A (110) slab of bismuth oxide Bi2O3 (Fd-3m) was studied in r²SCAN+rVV10, where its surface energy equals 0.3 J/m².
Within r2SCAN, intermetallic LuY4Co4Al3 (20-1) (Pm) is found to have a surface energy of 1.4 J/m².
Within r²SCAN+rVV10, intermetallic V3Ru8Al3Sn2 (100) (Pm-3m) is found to have a surface energy of 3.1 J/m².
Within r2SCAN, the (112) surface of ZrPtGa2 (Cmcm) is found to have a surface energy of 1.5 J/m².
A (031) slab of copper zinc oxide CuZn2O3 (Imm2) was studied in r2SCAN (remark: may be polar), where its surface energy equals 1.1 J/m².
Be12Cu8Sc4Zn3Zr2 (11-2) (C2/m) was studied in r2SCAN, where its surface energy equals 2.0 J/m².
Within PBEsol, intermetallic Sc6Hf2Zr (133) (Amm2) is found to have a surface energy of 1.5 J/m².
Within r2SCAN, intermetallic BaPtAu4 (11-20) (P-6m2) is found to have a surface energy of 0.9 J/m².
Within r2SCAN, a (100) slab of magnesium zinc gallium selenide Mg8Zn3GaSe12 (Cm) is found to have a surface energy of 0.4 J/m².
A (111) slab of tantalum tungsten silicide Ta7WSi16 (P222) was studied in r2SCAN, where its surface energy equals 2.0 J/m².
The (0001) surface of Ta2Fe3Ge2 (R3m) (no spin) was studied in r2SCAN (remark: may be polar), where its surface energy equals 2.1 J/m².
intermetallic V6WRu (110) (I4/mmm) was studied in r2SCAN, where its surface energy equals 3.3 J/m².
CaSe5Si2 (001) (Cmce) was studied in r2SCAN, where its surface energy equals 0.1 J/m².
Within r²SCAN+rVV10, ordered Cd0.5Zn1.5SbN3 (110) (P21) (remark: may be polar) is found to have a surface energy of 1.5 J/m².
Within r2SCAN, a (011) slab of zinc vanadium oxide ZnVO3 (P-1) (remark: perhaps lowered by a distortion) is found to have a surface energy of 0.8 J/m².
A (001) slab of calcium scandium thorium oxide Ca3Sc8ThO16 (Pm) was studied in r2SCAN, where its surface energy equals 1.1 J/m².
intermetallic Y2Ru2Sn (112) (Immm) was studied in r2SCAN, where its surface energy equals 1.2 J/m².
Within r²SCAN+rVV10, AsS3 (301) (I213) (remark: perhaps lowered by a distortion) is found to have a surface energy of 0.4 J/m².
Within r2SCAN, a (001) slab of lead yttrium tantalum oxide PbY8Ta3O21 (C2) (remark: perhaps lowered by a distortion) is found to have a surface energy of 1.2 J/m².
ordered NiGe0.75Si0.25 (016) (P21/m) (without spin polarization) was studied in r2SCAN, where its surface energy equals 1.5 J/m².
Within r2SCAN, a (001) slab of yttrium magnesium silicide Y4Mg3Si2 (P2/m) is found to have a surface energy of 1.0 J/m².
Within PBEsol, a (201) slab of titanium niobium nitride Ti2NbN4 (Cmmm) is found to have a surface energy of 1.1 J/m².
Within r²SCAN+rVV10, C9GaRbTe2 (010) (Pmna) is found to have a surface energy of 0.1 J/m².
The (100) surface of orthorhombic CsSnBr3 (Pnma) was studied in r²SCAN+rVV10, where its surface energy equals 0.1 J/m².
A (100) slab of tantalum oxide Ta3O2 (P4/mmm) was studied in r2SCAN, where its surface energy equals 1.6 J/m².
A (001) slab of calcium cadmium oxide Ca3CdO4 (I4/mmm) was studied in r2SCAN, where its surface energy equals 0.8 J/m².
LiO3Sb (010) (Pnna) was studied in r²SCAN+rVV10, where its surface energy equals 1.5 J/m².
Within r²SCAN+rVV10, a (001) slab of sodium tungsten sulfide NaWS4 (P2) is found to have a surface energy of 0.1 J/m².
Within r2SCAN, intermetallic Ta4Fe3 (10-13) (P6/mmm) is found to have a surface energy of 2.9 J/m².
A (101) slab of manganese cobalt arsenide Mn8Co13As8 (I-4m2) was studied in r2SCAN, where its surface energy equals 1.6 J/m².
The (111) surface of Hf2Os4AlSb (P4/mmm) was studied in r2SCAN, where its surface energy equals 2.6 J/m².
Within r2SCAN, intermetallic Zr5Pt2In4 (111) (Pbam) is found to have a surface energy of 1.6 J/m².